Computed values

Calculations on an O atom (bonded to 4 Zn at 1.92 to 2.02 Å) in amorphous In-Zn oxide (In:Zn = 1:3) (defect-free, quenched sample 6) with HSE06 on r²SCAN geometries (remark: such values missed their lab check; a learned potential made the glass; the sign means little, as η is near 1) yield a quadrupole coupling C_Q of ¹⁷O of -2.82 MHz.

With LC-ωPBE-D3(BJ)/SMD//B3LYP-D4, we obtain for the aqueous cleavage of the Si-O bond of Si(OSiH3)F2-OSiH3 (a cluster model of SiO2) by HF (2 further explicit waters, etchant at 1 mol/L, associative path) (remark: this method missed its lab check) a Gibbs energy of the third transition state relative to the separated reactants (Si-O breaks, 25 °C) of 46.4 kJ/mol and a Gibbs energy of the product complex relative to the separated reactants (25 °C) of 32.8 kJ/mol.